Computed values

Na<sub>2</sub>CaLa<sub>2</sub>V<sub>3</sub>O<sub>13</sub> (P2<sub>1</sub>/m, No. 11) / r²SCAN+U / crystal density 3.93 g/cm3 / energy relative to the most stable decomposition products 76 meV per atom
Er<sub>2</sub>SiO<sub>5</sub> (C2/c, No. 15) / r2SCAN meta-GGA / crystal density 7.35 g/cm3 [expt.: density 6.8 g/cm³]
Cu<sub>24</sub>Ge<sub>7</sub>Se (Imm2, No. 44) / r2SCAN meta-GGA / crystal density 8.75 g/cm3 / energy relative to the most stable decomposition products 52 meV per atom / E<sub>coh</sub> 3.82 eV per atom / density of states at the Fermi level 0.24 per eV per atom
LiIn2AsTe2 (I-4m2) / r²SCAN+rVV10 / crystal density 5.08 g/cm3 / energy relative to the most stable decomposition products 8 meV per atom / E<sub>coh</sub> 3.11 eV per atom
MgFeGe<sub>2</sub> (magnesium iron germanide) (Pbam, No. 55) / r2SCAN meta-GGA / crystal density 5.96 g/cm3 / energy relative to the most stable decomposition products 141 meV per atom / E<sub>coh</sub> 3.55 eV per atom / density of states at the Fermi level 0.41 per eV per atom
KLaSiO<sub>4</sub> (P2<sub>1</sub>/c, No. 14) / r2SCAN meta-GGA / crystal density 4.62 g/cm3 / energy relative to the most stable decomposition products -32 meV per atom / E<sub>coh</sub> 6.15 eV per atom
SrCaScTaO<sub>6</sub> (Pc, No. 7) / r2SCAN meta-GGA / crystal density 5.90 g/cm3 / energy relative to the most stable decomposition products 10 meV per atom / E<sub>coh</sub> 6.78 eV per atom
CuBe<sub>3</sub>AlO<sub>5</sub> (copper beryllium aluminum oxide) (R3m, No. 160) / r2SCAN meta-GGA / crystal density 4.11 g/cm3 / energy relative to the most stable decomposition products 7 meV per atom / E<sub>coh</sub> 6.00 eV per atom
Ni<sub>4</sub>Zn<sub>3</sub>Ge (nickel zinc germanide) (Im-3m, No. 229) / r2SCAN meta-GGA / crystal density 8.94 g/cm3 / energy relative to the most stable decomposition products 19 meV per atom / E<sub>coh</sub> 3.60 eV per atom / density of states at the Fermi level 0.50 per eV per atom
WCo<sub>6</sub>Ga intermetallic (Fm-3m, No. 225) / r2SCAN meta-GGA / crystal density 10.93 g/cm3 / energy relative to the most stable decomposition products 182 meV per atom / E<sub>coh</sub> 4.76 eV per atom / density of states at the Fermi level 0.52 per eV per atom
YPd4AgHg (Cmmm) / r2SCAN meta-GGA / crystal density 11.22 g/cm3 / energy relative to the most stable decomposition products 28 meV per atom / E<sub>coh</sub> 3.95 eV per atom / density of states at the Fermi level 0.24 per eV per atom
Hg<sub>2</sub>Ta<sub>2</sub>O<sub>7</sub> (mercury tantalum oxide) (Imma, No. 74) / r2SCAN meta-GGA / crystal density 10.08 g/cm3 / energy relative to the most stable decomposition products 37 meV per atom / E<sub>coh</sub> 5.45 eV per atom
CaMoTeO6 (P-421m) / r2SCAN meta-GGA / crystal density 4.60 g/cm3 / energy relative to the most stable decomposition products 55 meV per atom / E<sub>coh</sub> 5.14 eV per atom
Mo<sub>3</sub>OS<sub>5</sub> (Cm, No. 8) / r2SCAN meta-GGA / crystal density 4.69 g/cm3 / energy relative to the most stable decomposition products 47 meV per atom / E<sub>coh</sub> 4.95 eV per atom
KLiTa<sub>4</sub>Te<sub>3</sub> (potassium lithium tantalum telluride) (Cmcm, No. 63) / r2SCAN meta-GGA / crystal density 8.60 g/cm3 / energy relative to the most stable decomposition products 24 meV per atom / E<sub>coh</sub> 5.14 eV per atom / density of states at the Fermi level 0.51 per eV per atom
Ag<sub>7</sub>Zn<sub>16</sub>In<sub>2</sub>Al<sub>7</sub>Te<sub>32</sub> (Cm, No. 8), NM calculation / HSEsol / crystal density 5.59 g/cm3
NaReN<sub>2</sub> (sodium rhenium nitride) (P6<sub>3</sub>/mmc, No. 194) / r2SCAN meta-GGA / crystal density 9.45 g/cm3 / energy relative to the most stable decomposition products -176 meV per atom / E<sub>coh</sub> 5.01 eV per atom
Ba<sub>2</sub>Th<sub>3</sub>Sn<sub>3</sub>C (barium thorium tin carbide) (P6<sub>3</sub>/mcm, No. 193) / r2SCAN meta-GGA / crystal density 7.92 g/cm3 / energy relative to the most stable decomposition products 112 meV per atom / E<sub>coh</sub> 4.95 eV per atom / density of states at the Fermi level 0.16 per eV per atom
Zn<sub>2</sub>Ge<sub>3</sub>O<sub>8</sub> (P-3, No. 147) / r2SCAN meta-GGA / crystal density 6.28 g/cm3 / energy relative to the most stable decomposition products 40 meV per atom / E<sub>coh</sub> 4.61 eV per atom [expt.: Zn2Ge3O8 (ordered spinel, P4332): density 5.72 g/cm³ (X-ray density)]
MgZr<sub>2</sub>Ta<sub>3</sub>C<sub>6</sub> (magnesium zirconium tantalum carbide) (C2/m, No. 12) / r2SCAN meta-GGA / crystal density 9.68 g/cm3 / energy relative to the most stable decomposition products 73 meV per atom / E<sub>coh</sub> 7.50 eV per atom
CdInI<sub>3</sub> (cadmium indium iodide) (Pmma, No. 51) / optB88-vdW / crystal density 5.07 g/cm3 / energy relative to the most stable decomposition products 37 meV per atom
ZnInGaO<sub>4</sub> (zinc indium gallium oxide) (P2/m, No. 10) / r2SCAN meta-GGA / crystal density 6.19 g/cm3 / E<sub>coh</sub> 4.43 eV per atom [expt.: ZnInGaO4 (amorphous): density 5.9 g/cm³ (film, X-ray reflectivity)]
MnNiSi (manganese nickel silicide) (Pnma, No. 62) / r2SCAN meta-GGA / crystal density 6.55 g/cm3 / energy relative to the most stable decomposition products -71 meV per atom / E<sub>coh</sub> 4.70 eV per atom / density of states at the Fermi level 0.25 per eV per atom
KMo<sub>4</sub>C<sub>14</sub>S<sub>8</sub> (P3, No. 143) / r²SCAN+rVV10 / crystal density 3.32 g/cm3 / energy relative to the most stable decomposition products 34 meV per atom / E<sub>coh</sub> 6.30 eV per atom / density of states at the Fermi level 0.13 per eV per atom